PBEsol on r2SCAN geometries run on ZnO (zinc oxide) (P6₃mc, no. 186), IDB* configuration of the (101̄0) inversion domain boundary, with 2×10²⁰ free holes per cm³ (remark: not checked against measurements) finished: fault energy per unit area = 162 mJ/m²
r2SCAN on r2SCAN+rVV10 geometries run on OH-terminated m-HfO₂(1̄11) (terminal OH: 2.3 nm⁻², bridging OH: 2.3 nm⁻²), C atom (bonded to F and 2 C, and to Hf of the surface) of intact adsorbed hexafluorobutadiene, coverage 0.76 per nm² (remark: a bond of the surface opens) finished: Q_Bader of C (ground state) = 0.30 e, net Bader charge of the core-ionized carbon atom, core-hole charge included = -0.44 e, extra electrons in the adsorbate's Bader volumes with the core hole relative to the ground state (overestimate of charge transfer) = 0.30
r2SCAN run on amorphous gallium-zinc oxide (1:1 Ga:Zn), O atom (of a hydroxyl; neighbours Ga at 1.88 Å (which has 4 O), Zn at 2.07 Å (5 O), Zn at 2.27 Å (5 O); H at 1.001 Å; 1.0 Å from the defect) at interstitial H (charge +1; as a hydroxyl; nearest metals Ga at 2.2 Å, Zn at 2.4 Å, Zn at 2.5 Å, Zn at 2.6 Å and Ga at 2.7 Å) (remark: such values missed their lab check; a learned potential made the glass; the sign means little, as η is near 1) finished: electric quadrupole coupling constant C_Q of the O-17 nucleus = 4.98 MHz, EFG tensor asymmetry = 0.79
rev-vdW-DF2 run on SiH₂F₂(ads) on Ir(211) (remark: some starts fell apart, so it may be short-lived) finished: longest intra-adsorbate F-Si bond length = 1.61 angstrom, d(Si–H) in the adsorbate = 1.48 angstrom
transition-state theory with Eckart tunneling on PBE0-D3(BJ)//ωB97X-D3(BJ) run on the gas-phase ligand exchange BCl3 + AlI3 → BCl2I + AlClI2 (remark: not checked against measurements; overstated, as the saddle lies below the reactants) finished: log10(k∞/cm³ molecule⁻¹ s⁻¹) at 100 °C = -13.5, log10(k∞/cm³ molecule⁻¹ s⁻¹) at 200 °C = -13.7, log10(k∞/cm³ molecule⁻¹ s⁻¹) at 300 °C = -13.9, log10(k∞/cm³ molecule⁻¹ s⁻¹) at 400 °C = -14.0
PBE0-D3(BJ) on r2SCAN+rVV10 geometries run on ZrSiO₄ in the amorphous state, reaction Si-O + H2O → Si-OH + H-O of one molecule with one Si-O bond, at one 1.67 Å bond picked for a low transition state, with the attacked Si bonded to 4 O, and the leaving O to 1 Si and 2 Zr at angles of 98° and 105° to the bond (remark: barely checked against measurements; a learned potential made the glass; other bonds change too; probably about 0.2 eV too low, to judge by coupled cluster on molecules; the search is unsure in glasses with a metal; includes the molecule's move from another atom, where it may react more easily) finished: reaction barrier measured from the molecule's most stable state beside the bond = 0.68 eV
PBE0-D3(BJ) run on the gas-phase reaction In(guan)3 → In(guan)2 + guan, guan: N,N'-diisopropyl-2-dimethylamidoguanidinato finished: In-N bond length to the leaving ligand in the reactant = 2.263 angstrom, summed Wiberg-Mayer bond order to the departing ligand = 0.85, Bader charge of the leaving ligand in the reactant = -0.60 e, De to unrelaxed fragments = 397 kJ mol⁻¹
r2SCAN run on β-silicon nitride, aluminum diffusing interstitially, path: the lowest for long-range travel along one line, charge +3 (remark: not checked against measurements) finished: barrier height for migration = 0.24 eV, migration volume (positive if pressure raises the barrier) = 0.8 Å³, strain derivative of the migration barrier for biaxial strain in the (001) plane (tensile positive) = -43 meV/%, strain coefficient of the migration energy under uniaxial tension along [100] = -13 meV/%
optB88-vdW//rev-vdW-DF2 run on the reaction CH3C* → CH2C* + H* on Si-terminated C54-TiSi2(111) (remark: not checked against measurements) finished: ΔrE for separately adsorbed species = 0.18 eV
PBEsol run on InNiLa (P6̄2m, no. 189), r2SCAN structure finished: average Fermi velocity = 3.19 ×10⁵ m/s
RPBE on rescaled rev-vdW-DF2 geometries run on Hf in place of one Si atom 1.9 Å below the Si-terminated PtSi(011) surface, axes b < a < c (remark: the same calculation in rev-vdW-DF2 missed its lab check on pure metals) finished: Hf-for-Si substitution energy vs. solid hafnium and silicon = 0.24 eV, energy change on moving the impurity to this site from an equivalent site 5.1 Å below the surface = 0.07 eV
scalar-relativistic ωB97M-V run on free pair of neutral oxygen and lead atoms, lowest electronic state found, relative to the separate atoms (remark: not checked against measurements; lacks spin-orbit coupling, which matters here) finished: interaction potential at an internuclear distance of 1.5 Å = 0.786 eV, interaction potential at an internuclear distance of 1.6 Å = -2.232 eV, interaction potential at an internuclear distance of 1.8 Å = -4.609 eV
r2SCAN run on reduced-density amorphous InGaZnO₄ (ρ = 5.53 g cm⁻³), O atom (bonded to 3 In; 3.50 Å from the defect) at interstitial H (charge +1; as a hydroxyl; nearest metals In at 2.7 Å, In at 2.7 Å, Ga at 2.9 Å, In at 3.6 Å and Ga at 4.0 Å) (remark: not checked against measurements; a learned potential made the glass; without the cell's charged background, about 0.2 eV higher per unit of positive charge; with the core hole its sign may differ) finished: initial-state chemical shift of the O 1s binding energy from its mean in the defect-free film = -0.20 eV, initial-state chemical shift of the O 1s XPS binding energy from the same atom's defect-free value = 0.06 eV
r2SCAN+rVV10//rev-vdW-DF2 run on reaction Ti(CH3NCH2)(N(CH3)2)3* → Ti(N(CH3)2)3* + CH3NCH2* on Si-terminated TiSi(210) (axes b < c < a) (remark: this method puts whole depositions too far uphill) finished: ΔrE for separately adsorbed species = -0.81 eV
r2SCAN + Boltzmann transport run on L12 Ir₃Ta (Pm3̄m, no. 221) (remark: this method missed its lab check) finished: λ_mfp at 295 K, from ρλ/ρe-ph = 17.8 nm, current-weighted electron mean free path at 295 K = 21.8 nm
r2SCAN+rVV10 run on Cs adatom on free-standing 1L 1H-MoS₂ with one V_Mo point defect, at the transition state for passing through finished: vertical distance from the sheet midplane = 0.00 angstrom, net Bader charge of Cs = 0.64 e, Hirshfeld magnetic moment of Cs = 0.04 Bohr magnetons, total spin moment M_tot = 1 Bohr magnetons, minimum Cs–S distance = 2.92 angstrom, minimum Cs–Mo distance = 3.26 angstrom
r2SCAN ΔSCF on r2SCAN+rVV10 geometries run on gaseous N,N-dimethylpropylamine (NMe2Pr), C atom (bonded to 3 H and C), isolated molecule finished: C 1s photoelectron peak position on a vacuum-referenced binding-energy scale calibrated with one experimental line = 290.30 eV, XPS chemical shift of C 1s vs. C bonded to 4 H in CH₄(g) = -0.54 eV, ΔBE_initial(C 1s) vs. C bonded to 4 H in CH₄(g) = 0.05 eV, final-state contribution to the C 1s core-level shift relative to C bonded to 4 H in gas-phase CH₄ = -0.59 eV
r2SCAN+rVV10 on r2SCAN geometries run on TaN (tantalum nitride) (Fm3̄m, no. 225), cleavage along the (100) plane, cut between atomic planes 2.20 Å apart, with Ta and N outermost on both sides (remark: not checked against measurements; in r2SCAN the structure is unstable, or nearly so, even before it's strained; r2SCAN probably overstates the clean faces' magnetism) finished: unrelaxed work of separation (both surfaces combined) = 4.45 J m⁻², ideal cleavage strength (rigid separation, estimated at the opening where the r2SCAN stress peaks) = 38.9 GPa
r2SCAN with HSE06 band edges run on ZrO2 (Pca21), interstitial Mg (remark: the carriers may be the host's own; a lower state may be missing; a further charge may be stable) finished: maximum stable charge state, q_max = 2 e, minimum stable charge q_min = 0.00 e
harmonic transition-state theory on rev-vdW-DF2 run on SiBr₃CH₃* → SiBr₃* + CH₃* on Si-terminated tetragonal WSi₂(112) (remark: this method missed its lab check on barriers) finished: log10 of the forward rate coefficient in s⁻¹ at 200 °C = -1.9, log10 of the forward rate coefficient in s⁻¹ at 300 °C = 0.8, log10 of the forward rate coefficient in s⁻¹ at 400 °C = 2.7, log10 of the backward rate constant in site⁻¹ s⁻¹ at 300 °C and unit coverages = -10.6, base-10 logarithm of the reactive sticking coefficient at 300 °C = -11.9
PBEsol on HSE06 geometries run on 2H-aluminum nitride, interstitial aluminum (Alᵢ), charge +2, spin 1/2, about C3v symmetry, nucleus: N with 4 Al at 1.87 to 1.89 Å, 5.7 Å from the atom with the most spin, mean of 3 alike (remark: this charge is never the stable one) finished: ¹⁴N nuclear quadrupole coupling constant = -0.15 MHz, ∫(ρ↑ − ρ↓) dV over the atom's Voronoi cell = 0.008 electrons
rev-vdW-DF2 run on CHOH adsorbed on the Ru(0001) surface at an ethylbenzene precoverage of 1.3 nm⁻², 1.59 nm² cell, PhEt: ethylbenzene (remark: this method missed its lab check on clean surfaces; an adsorbed state may be short-lived; the clean surface's cell may differ in width) finished: adsorption energy difference from the bare surface (positive if weaker) = 0.25 eV
HSE06 on r2SCAN geometries run on amorphous indium-gallium oxide (1:1 In:Ga), In atom (neighbours O at 2.14, 2.14, 2.16, 2.17, 2.23 and 2.28 Å; nearest metal In at 3.25 Å; 4.87 Å from the defect) at an O vacancy holding two H (charge +1; as H2; the missing O was bonded to 3 Ga; nearest metals Ga at 1.8 Å, Ga at 2.2 Å, Ga at 2.3 Å, Ga at 3.3 Å and In at 3.4 Å) (remark: not checked against measurements; a learned potential made the glass; it may ionize in a larger cell; this method's Ga and In couplings were 30 to 70% too small in two measured radicals; the isotropic part lacks core polarization; this form is never the stable one in HSE06) finished: isotropic ¹¹⁵In HFCC = 218 MHz, principal ¹¹⁵In hyperfine coupling constant of least magnitude = 213 MHz, intermediate-magnitude principal value of the ¹¹⁵In hyperfine tensor = 214 MHz, ¹¹⁵In hyperfine interaction along the principal axis of strongest coupling = 227 MHz
HISS run on oxygen vacancy near the a-HfO₂/a-In₃GaZn₂O₈ interface, 2.9 Å into the amorphous In3GaZn2O8 from interface 1, at a site bonded to 2 Ga + 2 In, Fermi level at the VBM of amorphous In3GaZn2O8, against O2 molecules (remark: one site in one model; not checked against measurements) finished: formation energy (q = 0) = 3.95 eV